Crystal, Space group, Method, Energy relative to the composition-weighted average of KTlSe2 and KTlS2 in their I4/mcm forms [meV atom⁻¹]
Tl2K2Se3S, Fmm2, RPA@r2SCAN, 7.665